amorphous InGaZnO4, Zn atom (bonded to 5 O; 3.51 Å from the defect) at interstitial H (charge -1; as H on metal; nearest metals Ga at 1.6 Å, Zn at 1.8 Å, Zn at 2.9 Å, Ga at 3.1 Å and Zn at 3.5 Å) / LAK on r²SCAN geometries (remark: such values missed their lab check; a learned potential made the glass; usually not the lowest form at this charge; includes a lasting rearrangement of the glass) / quadrupole coupling C_Q of ⁶⁷Zn: -9.5 MHz